Calculated properties

Q: What does r2SCAN + SOC give for C₁₀H₁₂ClNO (P-1)?
A: The SOC-corrected r2SCAN band gap is 3.63 eV.

Task: estimate the r2SCAN + SOC result for CsSrScBr₆ (P-31c).
Answer: SOC-corrected r2SCAN band gap 3.85 eV

Task: estimate the r2SCAN + SOC result for K₃TaSe₂S₂ (Fmm2).
Answer: SOC-corrected r2SCAN band gap 2.56 eV

Task: estimate the r2SCAN + SOC result for PtSe₂F (P-1).
Answer: SOC-corrected r2SCAN band gap 0.29 eV